- amorphous InGaZnO4, O atom (neighbours Ga at 1.89 Å (which has 4 O), Zn at 1.96 Å (5 O), In at 2.14 Å (4 O), Zn at 2.16 Å (5 O); 2.71 Å from the defect) at interstitial H (charge -1; as H on metal; nearest metals Zn at 1.8 Å, In at 2.0 Å, Ga at 2.8 Å, Ga at 3.1 Å and In at 3.2 Å): LAK on r²SCAN geometries (remark: such values missed their lab check; a learned potential made the glass; usually not the lowest form at this charge) electric quadrupole coupling constant C_Q of the O-17 nucleus -3.70 MHz, EFG tensor asymmetry 0.52